{"compound": "triclinic LaVN3", "space_group": "P1", "method": "DFT (r2SCAN)", "mean Bader charge (La) [e]": 1.97, "mean Bader charge (V) [e]": 1.93, "mean Bader charge (N) [e]": -1.30}
{"compound": "GaMo4S8", "space_group": "R3m", "method": "DFT (r2SCAN)", "mean Bader charge (Ga) [e]": 1.31, "mean Bader charge (Mo) [e]": 1.28, "mean Bader charge (S) [e]": -0.80}
{"compound": "monoclinic BaMoO4", "space_group": "P21/m", "method": "DFT (r2SCAN)", "mean Bader charge (Ba) [e]": 1.68, "mean Bader charge (Mo) [e]": 2.69, "mean Bader charge (O) [e]": -1.09}
{"compound": "C45H27EuO6", "space_group": "P1", "method": "r2SCAN+rVV10", "mean Bader charge (Eu) [e]": 2.07, "mean Bader charge (H) [e]": 0.05, "mean Bader charge (C) [e]": 0.09, "mean Bader charge (O) [e]": -1.27}
{"compound": "rhombohedral Sc4Ir2PdZn", "space_group": "R-3m", "method": "DFT (r2SCAN)", "mean Bader charge (Sc) [e]": 1.59, "mean Bader charge (Ir) [e]": -2.24, "mean Bader charge (Pd) [e]": -1.27, "mean Bader charge (Zn) [e]": -0.62}
{"compound": "monoclinic Cs2SnW3O12", "space_group": "C2", "method": "DFT (r2SCAN)", "mean Bader charge (Cs) [e]": 0.92, "mean Bader charge (Sn) [e]": 2.66, "mean Bader charge (W) [e]": 3.14, "mean Bader charge (O) [e]": -1.16}
{"compound": "Sr2VMoO6", "space_group": "P2/m", "method": "r2SCAN+U", "mean Bader charge (Sr) [e]": 1.64, "mean Bader charge (V) [e]": 2.03, "mean Bader charge (Mo) [e]": 2.55, "mean Bader charge (O) [e]": -1.31}
{"compound": "tetragonal LaYF6", "space_group": "P42/m", "method": "DFT (r2SCAN)", "mean Bader charge (La) [e]": 2.41, "mean Bader charge (Y) [e]": 2.42, "mean Bader charge (F) [e]": -0.80}
{"compound": "CeMgRuRh", "space_group": "Pmmm", "method": "DFT (r2SCAN)", "mean Bader charge (Ce) [e]": 1.11, "mean Bader charge (Mg) [e]": 1.55, "mean Bader charge (Ru) [e]": -1.25, "mean Bader charge (Rh) [e]": -1.41}
{"compound": "monoclinic Ta4W5Mo4", "space_group": "C2/m", "method": "DFT (r2SCAN)", "mean Bader charge (Ta) [e]": 0.48, "mean Bader charge (W) [e]": -0.27, "mean Bader charge (Mo) [e]": -0.15}
{"compound": "orthorhombic Ag5S", "space_group": "Cmmm", "method": "DFT (r2SCAN)", "mean Bader charge (Ag) [e]": 0.14, "mean Bader charge (S) [e]": -0.72}
{"compound": "Pd5Te8Se2", "space_group": "Cm", "method": "r2SCAN+rVV10", "mean Bader charge (Pd) [e]": -0.09, "mean Bader charge (Te) [e]": 0.13, "mean Bader charge (Se) [e]": -0.31}
{"compound": "hexagonal NaCaYH6", "space_group": "P-6", "method": "DFT (r2SCAN)", "mean Bader charge (Na) [e]": 0.85, "mean Bader charge (Ca) [e]": 1.48, "mean Bader charge (Y) [e]": 1.94, "mean Bader charge (H) [e]": -0.71}
{"compound": "monoclinic Rb2NaTl3Br6", "space_group": "C2/m", "method": "r2SCAN+rVV10", "mean Bader charge (Rb) [e]": 0.83, "mean Bader charge (Na) [e]": 0.88, "mean Bader charge (Tl) [e]": 0.67, "mean Bader charge (Br) [e]": -0.76}
{"compound": "orthorhombic MgTa2O6", "space_group": "Pbcn", "method": "DFT (r2SCAN)", "mean Bader charge (Mg) [e]": 1.78, "mean Bader charge (Ta) [e]": 3.00, "mean Bader charge (O) [e]": -1.30}
{"compound": "tetragonal La4Rh2Au", "space_group": "I-42d", "method": "DFT (r2SCAN)", "mean Bader charge (La) [e]": 1.27, "mean Bader charge (Rh) [e]": -1.77, "mean Bader charge (Au) [e]": -1.52}
{"compound": "triclinic Ti2O(PO4)2", "space_group": "P-1", "method": "DFT (r2SCAN)", "mean Bader charge (Ti) [e]": 2.39, "mean Bader charge (P) [e]": 3.91, "mean Bader charge (O) [e]": -1.40}
{"compound": "tetragonal MnAgAuGa", "space_group": "P-4m2", "method": "DFT (r2SCAN)", "mean Bader charge (Mn) [e]": 0.91, "mean Bader charge (Ag) [e]": -0.26, "mean Bader charge (Au) [e]": -1.00, "mean Bader charge (Ga) [e]": 0.36}
{"compound": "monoclinic La(SeO3)2", "space_group": "P21/c", "method": "DFT (r2SCAN)", "mean Bader charge (La) [e]": 2.31, "mean Bader charge (Se) [e]": 2.23, "mean Bader charge (O) [e]": -1.13}
{"compound": "rhombohedral BiMg2FeO6", "space_group": "R3", "method": "r2SCAN+U", "mean Bader charge (Bi) [e]": 2.55, "mean Bader charge (Mg) [e]": 1.76, "mean Bader charge (Fe) [e]": 1.95, "mean Bader charge (O) [e]": -1.33}
{"compound": "monoclinic Ag2MnP2S6", "space_group": "C2/c", "method": "r2SCAN+rVV10", "mean Bader charge (Ag) [e]": 0.43, "mean Bader charge (Mn) [e]": 1.28, "mean Bader charge (P) [e]": 1.24, "mean Bader charge (S) [e]": -0.77}
{"compound": "cubic Y3Al5S12", "space_group": "Ia-3d", "method": "DFT (r2SCAN)", "mean Bader charge (Y) [e]": 2.08, "mean Bader charge (Al) [e]": 2.37, "mean Bader charge (S) [e]": -1.51}
{"compound": "tetragonal Ba5InGa2", "space_group": "I4/mcm", "method": "DFT (r2SCAN)", "mean Bader charge (Ba) [e]": 1.01, "mean Bader charge (In) [e]": -2.19, "mean Bader charge (Ga) [e]": -1.43}
{"compound": "monoclinic Y2RuGeSi", "space_group": "C2/m", "method": "DFT (r2SCAN)", "mean Bader charge (Y) [e]": 1.60, "mean Bader charge (Ru) [e]": -1.10, "mean Bader charge (Ge) [e]": -0.62, "mean Bader charge (Si) [e]": -1.48}
{"compound": "tetragonal Ag2AuAsS4", "space_group": "I-4", "method": "DFT (r2SCAN)", "mean Bader charge (Ag) [e]": 0.47, "mean Bader charge (Au) [e]": 0.23, "mean Bader charge (As) [e]": 1.11, "mean Bader charge (S) [e]": -0.57}
{"compound": "rhombohedral Yb3Ag2Al7", "space_group": "R-3m", "method": "DFT (r2SCAN)", "mean Bader charge (Yb) [e]": 1.28, "mean Bader charge (Ag) [e]": -1.47, "mean Bader charge (Al) [e]": -0.13}
{"compound": "hexagonal La3IrAl3Sn2", "space_group": "P-62m", "method": "DFT (r2SCAN)", "mean Bader charge (La) [e]": 1.37, "mean Bader charge (Ir) [e]": -3.37, "mean Bader charge (Al) [e]": 0.80, "mean Bader charge (Sn) [e]": -1.56}
{"compound": "ScPt2", "space_group": "C2/m", "method": "DFT (r2SCAN)", "mean Bader charge (Sc) [e]": 1.69, "mean Bader charge (Pt) [e]": -0.84}
{"compound": "rhombohedral SrMgIrZn", "space_group": "R3m", "method": "DFT (r2SCAN)", "mean Bader charge (Sr) [e]": 1.31, "mean Bader charge (Mg) [e]": 1.22, "mean Bader charge (Ir) [e]": -2.32, "mean Bader charge (Zn) [e]": -0.21}
{"compound": "Ba4GdPt3O12", "space_group": "C2/m", "method": "DFT (r2SCAN)", "mean Bader charge (Ba) [e]": 1.62, "mean Bader charge (Gd) [e]": 2.11, "mean Bader charge (Pt) [e]": 1.58, "mean Bader charge (O) [e]": -1.11}
{"compound": "CuAu5", "space_group": "Cmmm", "method": "DFT (r2SCAN)", "mean Bader charge (Cu) [e]": 0.44, "mean Bader charge (Au) [e]": -0.09}
{"compound": "orthorhombic LuPtAl", "space_group": "Pnma", "method": "DFT (r2SCAN)", "mean Bader charge (Lu) [e]": 1.67, "mean Bader charge (Pt) [e]": -3.27, "mean Bader charge (Al) [e]": 1.60}